At the DFT-r2SCAN level, IrAsS [Pca2_1, #29] shows an electron mass in the lightest direction of 0.65 mₑ, an electron mass in the heaviest direction of 0.73 mₑ, an electrons' distance to the next band at their edge of 0.81 eV, an electrons' least distance to the next band, among the states near their edge of 0.67 eV, a distance from the electrons' edge to the other spin's of 0.00 eV and a hole mass in the lightest direction of 0.75 mₑ.

According to DFT-r2SCAN, Ag32Cu15Ge2O4(PO4)15 [P1, #1] has an electron mass in the lightest direction of 0.93 mₑ, an electrons' distance to the next band at their edge of 0.37 eV, an electrons' least distance to the next band, among the states near their edge of 0.32 eV, a distance from the electrons' edge to the other spin's of 0.00 eV, a hole mass in the lightest direction of 11.42 mₑ and a holes' distance to the next band at their edge of 0.13 eV.

At the a calculation of effective masses (r²SCAN on HSE06's structure, without spin-orbit coupling) level, Mg10Ni5Sc4O21 [C2/m, #12] shows an electron mass in the lightest direction of 37.77 mₑ, a density-of-states mass of the electrons of 18.06 mₑ, an electrons' distance to the next band at their edge of 0.04 eV, an electrons' least distance to the next band, among the states near their edge of 0.00 eV, a distance from the electrons' edge to the other spin's of 0.00 eV and a mean hole mass of 35.64 mₑ.

At the DFT-r2SCAN level, CaMg7Ni2O10 [C2/m, #12] shows an electron mass in the lightest direction of 1.97 mₑ, an electron mass in the heaviest direction of 27.5 mₑ, an electrons' distance to the next band at their edge of 0.02 eV, an electrons' least distance to the next band, among the states near their edge of 0.00 eV, a distance from the electrons' edge to the other spin's of 0.00 eV and a hole mass in the lightest direction of 11.27 mₑ.

At the DFT-r2SCAN level, AlCrO3 [R3c, #161] shows an electron mass in the lightest direction of 2.59 mₑ, an electron mass in the heaviest direction of 4.25 mₑ, an electrons' distance to the next band at their edge of 0.47 eV, an electrons' least distance to the next band, among the states near their edge of 0.29 eV, a distance from the electrons' edge to the other spin's of 0.37 eV and a hole mass in the lightest direction of 3.64 mₑ.

According to r²SCAN+rVV10, CdBeSe2 [I-42d, #122] has an electron mass in the lightest direction of 0.19 mₑ, an electron mass in the heaviest direction of 0.22 mₑ, an electrons' distance to the next band at their edge of 0.67 eV, an electrons' least distance to the next band, among the states near their edge of 0.61 eV, a distance from the electrons' edge to the other spin's of 0.00 eV and a hole mass in the lightest direction of 0.60 mₑ.

According to r²SCAN+rVV10, Mg3In2AlP3Se3 [Pmn21] has an electron mass in the lightest direction of 0.18 mₑ, an electron mass in the heaviest direction of 0.21 mₑ, an electrons' distance to the next band at their edge of 0.26 eV, an electrons' least distance to the next band, among the states near their edge of 0.19 eV, a distance from the electrons' edge to the other spin's of 0.00 eV and a hole mass in the lightest direction of 0.20 mₑ.

According to DFT-r2SCAN, NaBiTiO4 [P21/c] has an electron mass in the lightest direction of 0.84 mₑ, an electrons' distance to the next band at their edge of 0.00 eV, an electrons' least distance to the next band, among the states near their edge of 0.00 eV, a distance from the electrons' edge to the other spin's of 0.00 eV, a hole mass in the lightest direction of 0.84 mₑ and a holes' distance to the next band at their edge of 0.00 eV.

At the DFT-r2SCAN level, Mg3N2 [Ia-3] shows an electron mass in the lightest direction of 0.22 mₑ, an electron mass in the heaviest direction of 0.22 mₑ, an electrons' distance to the next band at their edge of 1.08 eV, an electrons' least distance to the next band, among the states near their edge of 1.03 eV, a distance from the electrons' edge to the other spin's of 0.00 eV and a hole mass in the lightest direction of 4.39 mₑ.

According to r²SCAN+rVV10, BaPbS2 [Amm2] has an electron mass in the lightest direction of 0.20 mₑ, an electron mass in the heaviest direction of 3.03 mₑ, an electrons' distance to the next band at their edge of 0.62 eV, an electrons' least distance to the next band, among the states near their edge of 0.28 eV, a distance from the electrons' edge to the other spin's of 0.00 eV and a hole mass in the lightest direction of 0.38 mₑ.

At the DFT-r2SCAN level, Rb2K2Bi2Si2O7(CO3)2 [C2, #5] shows an electron mass in the lightest direction of 0.79 mₑ, an electron mass in the heaviest direction of 1.33 mₑ, an electrons' distance to the next band at their edge of 0.35 eV, an electrons' least distance to the next band, among the states near their edge of 0.16 eV, a distance from the electrons' edge to the other spin's of 0.00 eV and a hole mass in the lightest direction of 2.12 mₑ.

At the DFT-r2SCAN level, Ag16Hg7PdGe8S32 [P1, #1] shows an electron mass in the lightest direction of 2.33 mₑ, an electrons' distance to the next band at their edge of 1.70 eV, an electrons' least distance to the next band, among the states near their edge of 0.51 eV, a distance from the electrons' edge to the other spin's of 0.00 eV, a hole mass in the lightest direction of 2.88 mₑ and a hole mass in the heaviest direction of 8.24 mₑ.

At the r²SCAN+U level, Mg35Mn4GeO40 [Cm, #8] shows an electron mass in the lightest direction of 7.18 mₑ, an electrons' distance to the next band at their edge of 0.14 eV, an electrons' least distance to the next band, among the states near their edge of 0.04 eV, a distance from the electrons' edge to the other spin's of 0.00 eV, a hole mass in the lightest direction of 24.97 mₑ and a holes' distance to the next band at their edge of 0.54 eV.

According to DFT-r2SCAN, orthorhombic KNbO3 has an electron mass in the lightest direction of 0.37 mₑ, an electron mass in the heaviest direction of 0.99 mₑ, an electrons' distance to the next band at their edge of 0.41 eV, an electrons' least distance to the next band, among the states near their edge of 0.28 eV, a distance from the electrons' edge to the other spin's of 0.00 eV and a hole mass in the lightest direction of 1.28 mₑ.

At the a calculation of effective masses (r²SCAN on HSE06's structure, without spin-orbit coupling) level, AgBe2AlO4 [R-3m, #166] shows an electron mass in the lightest direction of 0.73 mₑ, an electron mass in the heaviest direction of 2.55 mₑ, a density-of-states mass of the electrons of 1.47 mₑ, an electrons' distance to the next band at their edge of 3.60 eV, an electrons' least distance to the next band, among the states near their edge of 3.36 eV and a distance from the electrons' edge to the other spin's of 0.00 eV.

According to r²SCAN+rVV10, Mg2CdBe2Te5 [Cc] has an electron mass in the lightest direction of 0.37 mₑ, an electron mass in the heaviest direction of 1.40 mₑ, an electrons' distance to the next band at their edge of 0.17 eV, an electrons' least distance to the next band, among the states near their edge of 0.01 eV, a distance from the electrons' edge to the other spin's of 0.00 eV and a hole mass in the lightest direction of 0.54 mₑ.

At the a calculation of effective masses (r²SCAN on HSE06's structure, without spin-orbit coupling) level, wurtzite BeSe shows an electron mass in the lightest direction of 0.29 mₑ, an electron mass in the heaviest direction of 0.48 mₑ, a density-of-states mass of the electrons of 0.67 mₑ, an electrons' distance to the next band at their edge of 4.82 eV, an electrons' least distance to the next band, among the states near their edge of 3.85 eV and a distance from the electrons' edge to the other spin's of 0.00 eV.

At the r²SCAN+rVV10 level, Mg2ZnBeTe4 [I-4, #82] shows an electron mass in the lightest direction of 0.34 mₑ, an electron mass in the heaviest direction of 0.69 mₑ, an electrons' distance to the next band at their edge of 0.22 eV, an electrons' least distance to the next band, among the states near their edge of 0.22 eV, a distance from the electrons' edge to the other spin's of 0.00 eV and a hole mass in the lightest direction of 0.66 mₑ.

At the a calculation of effective masses (r²SCAN on HSE06's structure, without spin-orbit coupling) level, K2LaTh5O11N [P2_1/m, #11] shows an electron mass in the lightest direction of 0.62 mₑ, a density-of-states mass of the electrons of 0.97 mₑ, an electrons' distance to the next band at their edge of 0.27 eV, an electrons' least distance to the next band, among the states near their edge of 0.23 eV, a distance from the electrons' edge to the other spin's of 0.00 eV and a mean hole mass of 3.84 mₑ.

At the DFT-r2SCAN level, NdAlO3 [Imma] shows an electron mass in the lightest direction of 0.43 mₑ, an electron mass in the heaviest direction of 0.68 mₑ, an electrons' distance to the next band at their edge of 0.98 eV, an electrons' least distance to the next band, among the states near their edge of 0.89 eV, a distance from the electrons' edge to the other spin's of 0.00 eV and a hole mass in the lightest direction of 1.52 mₑ.